Relaxed structures from a DFT study of P on Si's site next to interstitial O in Si3N4 (P63/m)

They can include metastable forms and reference structures, such as a clean host or a free molecule. Learned potentials proposed many of the starting structures, and made any amorphous part.

A periodic cell (N96OPSi71, charge -1), relaxed in HSE06:
169
Lattice="0 -13.173 0 11.4082 -6.5865 0 -3.8027 6.5865 11.6245" pbc="T T T"
N 8.63 -15.363 0.73
Si 5.341 -14.721 0.727
Si 10.024 -14.344 0.733
N 5.244 -12.96 0.726
N 8.976 -11.224 0.728
N 1.474 -11.004 0.725
Si -0.207 -10.519 0.727
Si 7.402 -10.496 0.725
N -0.004 -8.789 0.728
N 4.835 -8.759 0.722
N 7.618 -8.786 0.723
Si 1.592 -8.132 0.725
Si 9.213 -8.089 0.724
Si 6.246 -7.736 0.719
N 1.409 -6.404 0.725
N 8.896 -6.381 0.726
N 5.168 -4.703 0.723
Si 3.615 -3.85 0.725
N 1.034 -2.257 0.724
N 3.869 -2.241 0.727
P 1.405 -0.637 0.725
O 0.076 0.022 0.726
N 2.24 -13.337 2.112
N 10.377 -17.568 2.183
Si 7.813 -15.842 2.186
N 6.262 -15.108 2.189
N 9.988 -13.394 2.189
Si 5.203 -12.029 2.168
Si 9.806 -11.676 2.181
Si 2.223 -11.568 2.181
N 3.83 -10.974 2.194
N 6.597 -10.993 2.182
Si 4.03 -9.252 2.18
N 10.013 -8.599 2.184
N 2.444 -8.548 2.187
N 6.205 -6.805 2.188
Si 1.402 -5.449 2.173
Si 8.975 -5.429 2.172
Si 6.009 -5.077 2.169
N -0.005 -4.43 2.172
N 2.785 -4.43 2.175
N 7.6 -4.386 2.194
Si 0.182 -2.731 2.187
N 8.636 -15.356 3.647
Si 5.394 -14.695 3.616
Si 10.027 -14.33 3.65
N 5.195 -12.966 3.63
N 1.383 -11.15 3.636
N 8.979 -11.216 3.638
Si -0.222 -10.485 3.631
Si 7.397 -10.501 3.635
N 0.004 -8.774 3.641
N 4.827 -8.762 3.641
N 7.607 -8.787 3.646
Si 1.598 -8.107 3.637
Si 9.195 -8.11 3.629
Si 6.23 -7.743 3.636
N 1.408 -6.386 3.637
N 9.018 -6.383 3.629
N 5.176 -4.614 3.629
Si 3.587 -3.906 3.608
N 1.009 -2.194 3.609
N 3.793 -2.183 3.626
Si 2.405 -1.164 3.554
N 2.377 -0.206 5.029
Si 5.178 -12.02 5.082
Si 2.206 -11.65 5.076
N 3.799 -10.977 5.09
N 6.586 -11.003 5.087
Si 4.014 -9.261 5.09
N 2.432 -8.551 5.094
N -1.408 -6.794 5.11
N 6.198 -6.79 5.088
Si 1.385 -5.431 5.082
Si 8.986 -5.431 5.081
Si -1.59 -5.071 5.092
Si 6.011 -5.062 5.079
N 0 -4.391 5.081
N 2.785 -4.408 5.078
N 7.606 -4.39 5.094
Si 0.212 -2.676 5.075
Si 7.816 -2.672 5.09
N -1.373 -1.97 5.082
N 6.23 -1.967 5.083
N -1.018 2.176 5.087
N 8.624 -15.344 6.55
N 5.208 -12.968 6.537
N 1.372 -11.205 6.533
N 8.979 -11.207 6.543
Si -0.212 -10.496 6.543
Si 7.394 -10.501 6.541
N 0 -8.779 6.548
N 4.823 -8.763 6.542
N 7.607 -8.784 6.539
Si 1.592 -8.104 6.546
Si 9.198 -8.105 6.535
Si 6.225 -7.741 6.539
N 1.406 -6.378 6.54
N 9.017 -6.379 6.536
N 5.176 -4.615 6.537
Si 3.589 -3.91 6.529
N 1.022 -2.172 6.522
N 3.801 -2.193 6.526
Si 5.394 -1.52 6.533
Si 2.424 -1.148 6.5
Si -1.38 -7.737 6.574
Si 5.181 -12.02 7.994
N 3.801 -10.978 7.987
N 6.587 -11.002 7.993
Si 4.011 -9.261 7.997
N 2.426 -8.553 7.997
N -1.425 -6.793 8.045
N 6.197 -6.792 7.991
Si 1.378 -5.432 7.994
Si -1.594 -5.064 8.001
Si 6.014 -5.068 7.989
N -0.001 -4.389 7.981
N 2.784 -4.413 7.986
N 7.605 -4.391 7.995
Si 0.215 -2.673 7.978
Si 7.815 -2.675 7.997
N -1.368 -1.965 7.983
N 6.231 -1.97 7.988
N 2.395 -0.205 7.964
Si -2.417 1.157 7.993
Si 2.207 1.522 7.99
N -1.018 2.18 7.996
Si 7.384 -10.487 9.449
N 4.833 -8.772 9.439
N 7.609 -8.775 9.44
Si 6.224 -7.744 9.445
N 1.393 -6.378 9.446
N -2.419 -4.564 9.44
N 5.176 -4.627 9.443
Si 3.594 -3.913 9.439
N 1.025 -2.174 9.427
N 3.804 -2.199 9.423
Si -2.205 -1.521 9.439
Si 5.392 -1.524 9.443
Si 2.429 -1.155 9.422
N -2.394 0.2 9.438
N 5.214 0.202 9.446
N 1.372 1.971 9.44
N -0.01 -8.77 9.451
Si 1.591 -8.108 9.463
Si -1.398 -7.751 9.521
Si -0.216 2.68 9.465
N -2.795 4.393 9.464
Si 5.172 -12.017 10.904
N 3.796 -10.973 10.885
N 6.574 -10.982 10.895
Si 4.009 -9.256 10.899
N 2.458 -8.522 10.891
N 6.185 -6.807 10.901
Si 1.401 -5.442 10.908
Si 6.003 -5.089 10.9
Si -1.579 -4.981 10.895
N 0.028 -4.386 10.878
N 2.794 -4.405 10.893
N 7.601 -4.43 10.904
Si 0.229 -2.665 10.889
Si 7.788 -2.731 10.886
N -1.358 -1.962 10.888
N 6.21 -2.012 10.889
N 2.403 -0.219 10.874
Si -2.401 1.138 10.902
Si 2.206 1.509 10.901
N -1.018 2.157 10.899
N -1.562 -6.75 10.963

A periodic cell (N96OPSi71, charge -2, net moment 1 μB), relaxed in HSE06:
169
Lattice="0 -13.173 0 11.4082 -6.5865 0 -3.8027 6.5865 11.6245" pbc="T T T"
P -0.043 -11.876 0.59
N 8.605 -15.327 0.744
Si 10.083 -14.383 0.74
N 5.243 -12.986 0.732
N 1.492 -11.27 0.651
N 8.997 -11.185 0.73
Si 7.414 -10.501 0.737
N 4.832 -8.774 0.718
N 7.6 -8.788 0.727
N 0.012 -8.733 0.73
Si 1.524 -8.129 0.727
Si 9.181 -8.089 0.733
Si 6.223 -7.744 0.725
N 1.484 -6.351 0.718
N 8.903 -6.385 0.715
N 5.113 -4.66 0.695
Si 3.564 -3.91 0.71
N 1.026 -2.161 0.724
N 3.814 -2.201 0.723
Si 2.448 -1.156 0.724
Si 5.429 -14.727 0.761
N -0.533 -11.906 2.082
N 7.492 -4.455 2.09
N 6.247 -15.2 2.195
N 2.425 -13.377 2.179
N 9.995 -13.361 2.184
Si 5.21 -12.029 2.181
Si 9.823 -11.662 2.183
Si 2.257 -11.645 2.202
N 3.838 -10.975 2.159
N 6.608 -11.007 2.188
Si 4.011 -9.247 2.177
N 2.438 -8.556 2.174
N 10.026 -8.537 2.181
N 6.132 -6.82 2.177
Si 1.381 -5.437 2.171
Si 9.025 -5.352 2.22
Si 5.95 -5.095 2.155
N 0.002 -4.378 2.182
N 2.767 -4.385 2.181
Si 0.204 -2.662 2.178
Si 7.946 -15.952 2.254
O 9.505 -16.955 2.758
Si -0.316 -10.556 3.442
Si 5.413 -14.713 3.62
Si 10.007 -14.307 3.636
N 5.225 -12.974 3.636
N 8.989 -11.191 3.642
N 1.419 -11.12 3.613
Si 7.403 -10.499 3.646
N -0.041 -8.812 3.619
N 4.826 -8.773 3.641
N 7.598 -8.785 3.637
Si 1.55 -8.148 3.61
Si 9.179 -8.076 3.632
Si 6.219 -7.74 3.635
N 1.405 -6.395 3.627
N 5.143 -4.639 3.631
Si 3.579 -3.903 3.632
N 1.013 -2.159 3.63
N 3.798 -2.191 3.642
Si 2.426 -1.149 3.632
N 8.458 -15.066 3.717
N 8.919 -6.379 3.652
Si 5.188 -12.023 5.086
Si 2.206 -11.622 5.057
N 3.815 -10.979 5.086
N 6.595 -11.005 5.104
Si 4.008 -9.261 5.085
N 2.424 -8.557 5.079
N -1.352 -6.77 5.106
N 6.188 -6.782 5.09
Si 1.374 -5.443 5.075
Si 8.986 -5.405 5.071
Si -1.582 -5.061 5.087
Si 6.022 -5.046 5.071
N 0.005 -4.379 5.088
N 2.77 -4.407 5.088
N 7.607 -4.341 5.076
Si 0.201 -2.662 5.078
Si 7.783 -2.606 5.104
N -1.383 -1.958 5.083
N 6.166 -1.997 5.119
N 2.385 -0.189 5.078
N -0.962 2.102 5.055
N 5.21 -12.968 6.544
N 1.398 -11.19 6.532
N 8.983 -11.2 6.542
Si -0.201 -10.522 6.487
N 0 -8.797 6.533
N 4.822 -8.763 6.543
N 7.6 -8.783 6.545
Si 1.591 -8.119 6.53
Si 9.189 -8.093 6.538
Si -1.366 -7.744 6.531
Si 6.222 -7.734 6.541
N 1.415 -6.387 6.539
N 8.986 -6.374 6.535
N 5.176 -4.616 6.537
Si 3.587 -3.915 6.536
N 1.003 -2.161 6.533
Si 2.405 -1.141 6.529
N 8.612 -15.316 6.559
Si 7.395 -10.499 6.564
N 3.774 -2.194 6.556
Si 5.363 -1.523 6.553
Si 5.186 -12.021 7.996
N 3.813 -10.976 7.985
N 6.609 -11.02 8.035
Si 4.022 -9.262 8.002
N 2.435 -8.56 7.99
N -1.388 -6.795 7.988
N 6.194 -6.797 8.001
Si 1.39 -5.44 7.989
Si -1.577 -5.074 7.975
Si 6.017 -5.069 7.99
N 0.011 -4.392 7.984
N 2.79 -4.419 7.995
N 7.606 -4.386 7.991
Si 0.204 -2.669 7.986
Si 7.81 -2.669 7.996
N -1.382 -1.967 7.991
N 6.218 -1.974 7.999
N 2.389 -0.2 7.984
Si -2.422 1.153 7.986
Si 2.219 1.527 7.979
N -1.014 2.166 7.962
N 0.01 -8.794 9.418
N 7.604 -8.807 9.448
Si 1.6 -8.12 9.446
Si -1.366 -7.76 9.428
N 1.432 -6.391 9.443
N -2.382 -4.626 9.442
N 5.189 -4.606 9.441
Si 3.603 -3.919 9.445
N 1.023 -2.171 9.431
N 3.795 -2.205 9.448
Si 2.423 -1.151 9.436
N -2.398 0.202 9.441
N 5.153 0.182 9.427
N 1.371 1.963 9.428
Si -0.213 2.668 9.416
N -2.789 4.422 9.447
Si 7.434 -10.52 9.503
N 4.831 -8.78 9.459
Si 6.228 -7.747 9.468
Si -2.212 -1.529 9.463
Si 5.384 -1.533 9.45
Si -1.463 -5.09 10.833
N 6.657 -11.205 10.933
N 3.79 -10.963 10.863
Si 4.02 -9.243 10.938
N 2.421 -8.57 10.898
N -1.347 -6.813 10.871
N 6.169 -6.789 10.896
Si 1.437 -5.455 10.904
Si 6.016 -5.081 10.902
N 0.079 -4.389 10.873
N 2.824 -4.431 10.903
N 7.604 -4.386 10.895
Si 0.219 -2.659 10.892
Si 7.815 -2.672 10.903
N -1.359 -1.976 10.895
N 6.229 -1.959 10.904
N 2.39 -0.206 10.889
Si 5.101 1.111 10.89
Si -2.419 1.155 10.899
Si 2.196 1.523 10.89
N -1.04 2.208 10.864

A periodic cell (N96OPSi71, charge -3), relaxed in HSE06:
169
Lattice="0 -13.173 0 11.4082 -6.5865 0 -3.8027 6.5865 11.6245" pbc="T T T"
P 2.245 -14.292 0.227
N 8.601 -15.342 0.739
Si 5.33 -14.675 0.735
Si 9.995 -14.314 0.744
N 8.938 -11.213 0.738
Si 7.325 -10.518 0.696
N 7.589 -8.787 0.736
N -0.033 -8.747 0.743
N 4.802 -8.698 0.746
Si 1.573 -8.103 0.735
Si 9.185 -8.121 0.726
Si 6.226 -7.732 0.732
N 1.369 -6.371 0.736
N 9 -6.387 0.735
N 5.148 -4.6 0.726
Si 3.546 -3.849 0.718
N 1.019 -2.292 0.745
N 3.739 -2.15 0.728
N 5.32 -12.958 0.785
N 1.453 -10.95 0.801
Si -0.186 -10.473 0.751
N 2.353 -13.38 2.069
N 10.381 -17.579 2.19
Si 7.79 -15.84 2.186
N 6.201 -15.167 2.188
N 9.961 -13.376 2.207
Si 5.196 -12.015 2.189
Si 2.215 -11.662 2.162
Si 9.781 -11.65 2.194
N 3.817 -10.973 2.221
N 6.577 -10.962 2.208
Si 4.004 -9.259 2.178
N 10.013 -8.562 2.188
N 2.435 -8.511 2.193
N 6.201 -6.774 2.189
Si 1.356 -5.423 2.181
Si 8.981 -5.426 2.178
Si 5.993 -5.049 2.175
N -0.036 -4.401 2.204
N 2.769 -4.419 2.181
N 7.595 -4.387 2.183
Si 0.199 -2.683 2.179
Si 2.401 -1.132 3.513
N 8.609 -15.346 3.64
Si 5.373 -14.692 3.629
N 1.378 -11.195 3.641
Si -0.204 -10.502 3.636
Si 7.387 -10.485 3.648
N -0.008 -8.78 3.642
N 4.814 -8.75 3.641
Si 1.586 -8.099 3.636
Si 9.19 -8.102 3.635
Si 6.215 -7.732 3.636
N 1.387 -6.375 3.638
N 9.009 -6.376 3.634
N 5.159 -4.615 3.638
Si 3.57 -3.897 3.622
N 1.007 -2.181 3.628
N 3.784 -2.187 3.621
Si 10.016 -14.327 3.664
N 5.229 -12.965 3.656
N 8.965 -11.204 3.666
N 7.597 -8.767 3.655
N 2.379 -0.215 5.038
Si 5.187 -12.015 5.097
Si 2.208 -11.666 5.075
N 3.801 -10.98 5.104
N 6.587 -10.989 5.109
Si 4.008 -9.264 5.087
N 2.424 -8.557 5.086
N -1.421 -6.805 5.13
N 6.188 -6.789 5.096
Si 1.37 -5.429 5.088
Si 8.977 -5.429 5.085
Si -1.601 -5.079 5.122
Si 5.998 -5.063 5.089
N -0.012 -4.391 5.097
N 2.77 -4.402 5.08
N 7.593 -4.392 5.08
Si 0.209 -2.674 5.08
Si 7.803 -2.673 5.09
N -1.381 -1.967 5.088
N 6.214 -1.978 5.087
N -1.024 2.17 5.088
N 8.607 -15.361 6.539
N 5.22 -12.966 6.549
N 1.373 -11.216 6.535
Si -0.213 -10.505 6.544
N -0.007 -8.791 6.537
N 4.825 -8.771 6.539
N 7.605 -8.788 6.55
Si 1.584 -8.114 6.543
Si 9.195 -8.11 6.545
Si 6.223 -7.748 6.546
N 1.421 -6.386 6.526
N 8.996 -6.385 6.533
N 5.154 -4.623 6.538
Si 3.576 -3.897 6.535
N 1.003 -2.174 6.538
N 3.791 -2.186 6.513
Si 5.379 -1.519 6.537
Si 2.408 -1.154 6.501
N 8.982 -11.229 6.583
Si 7.406 -10.511 6.567
Si -1.396 -7.747 6.622
Si 5.19 -12.025 8.009
N 3.807 -10.989 7.998
N 6.58 -10.993 8.013
Si 4.015 -9.273 7.993
N 2.438 -8.588 7.972
N 6.173 -6.802 8
Si 1.404 -5.44 7.991
Si 5.978 -5.073 8.002
N 0.002 -4.413 8.002
N 2.764 -4.366 7.973
N 7.569 -4.407 7.964
Si 0.204 -2.693 8.004
Si 7.788 -2.685 7.988
N -1.38 -1.966 7.996
N 6.196 -1.983 7.985
N 2.409 -0.211 7.965
Si -2.449 1.158 7.987
Si 2.214 1.508 7.987
N -1.023 2.143 7.983
N -1.419 -6.85 8.088
Si -1.586 -5.134 8.064
N 0.058 -8.844 9.4
Si 1.605 -8.106 9.433
N 1.571 -6.39 9.382
N 5.132 -4.628 9.449
N 3.783 -2.2 9.444
N 0.996 -2.122 9.437
Si 2.417 -1.148 9.435
N -2.435 0.213 9.434
N 1.373 1.922 9.439
Si -0.206 2.652 9.441
N -2.818 4.352 9.407
Si 7.415 -10.513 9.472
N 4.807 -8.77 9.453
N 7.596 -8.783 9.453
Si 6.21 -7.751 9.459
N -2.434 -4.626 9.473
Si 3.521 -3.93 9.485
Si -2.223 -1.508 9.45
Si 5.377 -1.538 9.454
N 5.217 0.199 9.459
Si -1.331 -7.833 9.71
N -0.513 -6.529 10.824
Si 5.196 -12.015 10.913
N 3.801 -10.98 10.908
N 6.583 -10.974 10.927
Si 3.986 -9.257 10.911
N 2.407 -8.571 10.911
N 6.157 -6.795 10.906
Si 1.065 -5.556 10.89
Si 5.974 -5.067 10.905
N 2.685 -4.413 10.902
N 7.566 -4.413 10.891
N -0.075 -4.257 10.925
Si 7.815 -2.688 10.884
Si 0.191 -2.616 10.908
N 6.202 -2.004 10.9
N -1.378 -1.867 10.901
N 2.401 -0.199 10.899
Si -2.449 1.156 10.899
Si 2.202 1.524 10.906
N -1.031 2.155 10.889
Si -1.665 -5.193 10.981
O -2.741 -6.555 11.405
